## VNbO4 [P-6m2]
LDA results
average DOS within approximately ±0.2 eV of the Fermi level: 0.753 states/eV per atom
largest single-site spin moment (m_max): 0.120 Bohr magnetons

## Ni2CoPtGe2Si2 [Pm], (010) plane strained biaxially by -0.5%
PBE results
average DOS within approximately ±0.2 eV of the Fermi level: 0.315 states/eV per atom
strain energy: 0.173 meV per atom
mean in-plane stress (negative in compression): -0.676 GPa

## Co3Pt2Cu2 [I4/mmm]
PBE results
average DOS within approximately ±0.2 eV of the Fermi level: 0.884 states/eV per atom
spin polarization near the Fermi level: -58.67 %
largest single-site spin moment (m_max): 1.831 Bohr magnetons

## orthorhombic nickel monogermanide, (001) plane strained biaxially by -3.6%
r2SCAN results
average DOS within approximately ±0.2 eV of the Fermi level: 0.333 states/eV per atom